Simulation summary

HSE06 run on thallium indium bromide Tl₄InBr₅ [I4/m], (100) surface plane, 5.2 Å film finished: surface energy = 0.10 J/m^2
r2SCAN+rVV10 run on barium gallium germanide BaGa₂Ge₂ [P-3m1], (10-11) surface plane, 10.0 Å film (remark: doubtful: it includes the strain energy of another functional's geometry) finished: surface energy = 0.52 J/m^2
r2SCAN run on YGeBi [Cmcm], (001) surface plane, 6.2 Å film finished: surface energy = 0.82 J/m^2
HSE06 run on YCuBi₂ intermetallic [P4/nmm], (100) surface plane, 9.0 Å film (remark: doubtful: it includes the strain energy of another functional's geometry) finished: surface energy = 0.71 J/m^2
EAM (force field) run on Fe₄Pt₅Ni intermetallic [P4/mmm], (110) surface plane, 7.6 Å film finished: surface energy = 2.64 J/m^2
HSE06 run on Ca3RhIn3Ge2 [P-62m], (10-10) surface, 6.3 Å film (remark: doubtful: it includes the strain energy of another functional's geometry) finished: surface energy = 1.00 J/m^2
HISS+SOC run on BaCdBiF [P4/nmm], (100) surface, 9.3 Å film (remark: doubtful: it includes the strain energy of another functional's geometry) finished: surface energy = 0.46 J/m^2
HSE12s+SOC run on TaCuGe [Pnma], (001) surface, 3.7 Å film (remark: doubtful: it includes the strain energy of another functional's geometry) finished: surface energy = 2.04 J/m^2
HSE06 run on Hf₃Zn₂In intermetallic [P4/mmm], (101) surface plane, 11.7 Å film (remark: doubtful: it includes the strain energy of another functional's geometry) finished: surface energy = 1.80 J/m^2
LDA run on cesium calcium manganese chloride CsCaMnCl₆ [C2], (100) surface plane, 10.4 Å film (remark: doubtful: it includes the strain energy of another functional's geometry) finished: surface energy = 0.24 J/m^2
HISS run on Ni4Zn3Ge [I4/mmm], (100) surface, 5.7 Å film (remark: doubtful: it includes the strain energy of another functional's geometry) finished: surface energy = 1.51 J/m^2
r2SCAN run on ordered In₀.₂Ga₀.₈P₀.₂Sb₀.₈ [R3m], (11-20) surface plane, 4.3 Å film finished: surface energy = 0.39 J/m^2